With r²SCAN + T-matrix and Boltzmann transport, we obtain for Fe on Si's site in 3C-SiC (space group F-43m) (charge -1, 5 unpaired electrons, no free-carrier scattering, 1e20 defects/cm³) (remark: this method missed its lab check on dopants that give free carriers; the defect's scattering is probably a little low; leaves out scattering by the defect's spin or reorientation; may not be converged in the phonon mesh) a lattice thermal conductivity at 300 K with a boundary scattering length of 20 nm of 30.0 W/mK, a lattice thermal conductivity at 300 K with a boundary scattering length of 100 nm of 66.4 W/mK and a lattice thermal conductivity at 300 K with a boundary scattering length of 1000 nm of 120 W/mK.
With HSE06 (partly with r²SCAN force constants) + T-matrix and Boltzmann transport, we obtain for a P-on-Ga substitution in zinc-blende GaAs (space group #216) (q = +1, S = 1/2, n$_{def}$ = 1 × 10²⁰ cm⁻³, no scattering by free electrons or holes) (remark: the same calculation in r2SCAN missed its lab check on dopants that give free carriers; leaves out scattering by the defect's spin or reorientation; from a small supercell, whose images affect the defect strongly) a LTC at 300 K with the defect modelled solely by its mass difference ΔM of 41.1 W/mK.
Calculations on a substitutional S dopant in C (space group #227) (q = +1, S = 1/2, n$_{def}$ = 1 × 10²⁰ cm⁻³, no scattering by free electrons or holes) with HSE06 (partly with r²SCAN force constants) + T-matrix and Boltzmann transport (remark: the same calculation in r2SCAN missed its lab check on dopants that give free carriers; leaves out scattering by the defect's spin or reorientation; from a small supercell, whose images affect the defect strongly; the force constants are rough) yield a LTC at 300 K with the defect modelled solely by its mass difference ΔM of 1070 W/mK and a lattice thermal conductivity at 300 K with defect scattering from force-constant changes only of 777 W/mK.
Calculations on Li on Al's site in wurtzite AlN (space group P63mc) (charge -2, no free-carrier scattering, 1e20 defects/cm³, averaged over directions) with PBEsol (partly with r²SCAN force constants) + T-matrix and Boltzmann transport (remark: the same calculation in r2SCAN missed its lab check on dopants that give free carriers) yield a LTC at 300 K with the defect modelled solely by its mass difference ΔM of 259 W/mK.
Calculations on a H-on-O substitution in wurtzite BeO (orientationally averaged, 1×10²⁰ cm⁻³ defects in the -1 charge state, H displaced on relaxation into an interstitial–vacancy-like pair, without phonon–carrier scattering) with PBEsol (partly with r²SCAN force constants) + T-matrix and Boltzmann transport (remark: the same calculation in r2SCAN missed its lab check on dopants that give free carriers) yield a LTC at 300 K with the defect modelled solely by its mass difference ΔM of 296 W/mK.
With HSE06 (partly with r²SCAN force constants) + T-matrix and Boltzmann transport, we obtain for a Sb-on-Al substitution in α-Al$_{2}$O$_{3}$ (direction-averaged, at a neutral defect density of 1e20 cm^-3) (remark: the same calculation in r2SCAN missed its lab check; may not be converged in the phonon mesh) a LTC at 300 K with the defect modelled solely by its mass difference ΔM of 28.7 W/mK and a lattice thermal conductivity at 300 K with defect scattering from force-constant changes only of 30.6 W/mK.
With HSE06 (partly with r²SCAN force constants) + T-matrix and Boltzmann transport, we obtain for a Hf-on-Zn substitution in ZnInGaO$_{4}$ (space group #160) (ordered structure, charge state +2, phonon-carrier scattering neglected, defect concentration 1×10²⁰ cm⁻³, directionally averaged) (remark: the same calculation in r2SCAN missed its lab check on dopants that give free carriers; the defect's scattering is probably a little low; the real, disordered material conducts heat much less well) a lattice thermal conductivity at 300 K with defect scattering from force-constant changes only of 22.9 W/mK.
With PBEsol (partly with r²SCAN force constants) + T-matrix and Boltzmann transport, we obtain for a P-on-Ga substitution in corundum-type Ga$_{2}$O$_{3}$ (charge state +2, free-carrier scattering neglected, defect concentration 1 × 10²⁰ cm⁻³, directionally averaged) (remark: the same calculation in r2SCAN missed its lab check on dopants that give free carriers) a LTC at 300 K with the defect modelled solely by its mass difference ΔM of 14.9 W/mK.